Task: estimate the HSE06 hybrid DFT result for monoclinic YCuAl (C2/m) (remark: doubtful: it includes the strain energy of another functional's geometry).
Answer: formation energy from the elements -0.45 eV atom⁻¹

Q: What does r2SCAN meta-GGA give for orthorhombic Au2HgSiSe2Te2 (Fmm2)?
A: The formation energy from the elements is -0.11 eV atom⁻¹.

Q: What does PET-OMAD-S (machine-learned potential) give for trigonal ZrMo2AlN4 (P3m1)?
A: The formation energy from the elements is -0.75 eV atom⁻¹.

Task: estimate the HSE06 hybrid DFT result for Nb3Pd (Pm-3n) (remark: doubtful: it includes the strain energy of another functional's geometry).
Answer: formation energy from the elements -0.21 eV atom⁻¹

Q: What does PET-MAD-S 1.6 (machine-learned potential) give for monoclinic MgHgSe2 (C2/m)?
A: The formation energy from the elements is -0.80 eV atom⁻¹.

Q: What does PET-OMAD-S (machine-learned potential) give for orthorhombic KGaSe3 (Cmc2_1)?
A: The formation energy from the elements is -0.54 eV atom⁻¹.

Task: estimate the HSE06 hybrid DFT result for SrNiSi (P4/nmm).
Answer: formation energy from the elements -0.47 eV atom⁻¹

Task: estimate the r2SCAN meta-GGA result for tetragonal Mg3Sc4Ta (P4/mmm).
Answer: formation energy from the elements 0.02 eV atom⁻¹

In experiments on MgTe (wurtzite, P63mc), the formation enthalpy is -209.2 kJ/mol (298 K).
Task: estimate the HSE06 hybrid DFT result for NiAs-type MgTe (P63/mmc) (remark: doubtful: it includes the strain energy of another functional's geometry).
Answer: formation energy from the elements -0.98 eV atom⁻¹

Q: What does HSE06 hybrid DFT give for Sc4Ir2Pt (R-3m)?
A: The formation energy from the elements is -1.15 eV atom⁻¹.

Task: estimate the SCAN result for orthorhombic TiSiO4 (Pmc2_1) (remark: doubtful: it includes the strain energy of another functional's geometry).
Answer: formation energy from the elements -3.08 eV atom⁻¹

Q: What does BEEF-vdW give for Ga3Al4P6Bi (R3m) (remark: doubtful: it includes the strain energy of another functional's geometry)?
A: The formation energy from the elements is -0.41 eV atom⁻¹.

Q: What does SCAN give for hexagonal Pd3Al (P6_3/mmc) (remark: doubtful: it includes the strain energy of another functional's geometry)?
A: The formation energy from the elements is -0.67 eV atom⁻¹.

Q: What does DFT-LDA give for rhombohedral KLi2Sb (R3m)?
A: The formation energy from the elements is -0.59 eV atom⁻¹.

Task: estimate the PET-OMAD-S (machine-learned potential) result for cubic Au3TaSe4 (P-43m).
Answer: formation energy from the elements -0.28 eV atom⁻¹

Q: What does rVV10 give for HfSnS2Se2 (Pm)?
A: The formation energy from the elements is -0.89 eV atom⁻¹.

Task: estimate the DFT (PBEsol) result for Mg2ScZrAu2Cu2 (P-4m2).
Answer: formation energy from the elements -0.45 eV atom⁻¹

Task: estimate the RPA@r2SCAN result for ScZrRuRh (F-43m).
Answer: formation energy from the elements -0.83 eV atom⁻¹

Task: estimate the DFT (PBEsol) result for monoclinic TlSbF4 (C2).
Answer: formation energy from the elements -2.13 eV atom⁻¹

Task: estimate the AM05 result for orthorhombic Ca2HgF6 (Immm) (remark: doubtful: it includes the strain energy of another functional's geometry).
Answer: formation energy from the elements -3.03 eV atom⁻¹

Task: estimate the r2SCAN meta-GGA result for tetragonal K6Au4BrCl (I4/mmm).
Answer: formation energy from the elements -0.90 eV atom⁻¹

Q: What does optB86b-vdW give for tetragonal Hf3Pd2Zn (P4mm) (remark: doubtful: it includes the strain energy of another functional's geometry)?
A: The formation energy from the elements is -0.51 eV atom⁻¹.

Q: What does DFT (PBEsol) give for trigonal Cd3HgSTe3 (P3m1)?
A: The formation energy from the elements is -0.35 eV atom⁻¹.

Q: What does MACE-MPA-0 (machine-learned potential) give for cubic antiperovskite Mn3CuN (remark: not the ground state)?
A: The formation energy from the elements is -0.17 eV atom⁻¹.